{"compound": "Ta2W5Nb", "space_group": "I4/mmm, no. 139", "method": "HSE06", "bulk modulus K [GPa]": 281}
{"compound": "Al2Ge2O7", "space_group": "C2/m, no. 12", "method": "HSE06", "theoretical E_gap [eV]": 5.74}